First-principles data

Calculations on the N self-interstitial (N$_{i}$) in ordered Sc$_{0.25}$Ga$_{0.75}$N in Cm with HSE06 yield a (2+/3+) CTL above the VBM of 0.07 eV, a (2+/3+) CTL below the CBM of 3.32 eV, a (+/2+) CTL above the VBM of 1.31 eV, a (+/2+) CTL below the CBM of 2.08 eV, a (0/+) CTL above the VBM of 1.56 eV and a (0/+) CTL below the CBM of 1.83 eV. Calculations on the Si–Ta complex (SiHf–TaHf) in polar orthorhombic HfO$_2$ in Pca2$_1$ with HSE06 yield a net spin moment at charge +2 of 1 μ_B, a net spin moment at charge +1 of 0 μ_B, a net spin moment at charge -1 of 0 μ_B and a net spin moment at charge -2 of 1 μ_B.